Computed values

Q: What does LDA give for BaLi2GeSSe3 (P1)?
A: The hole mass (harmonic mean over directions) is 0.812 m_e.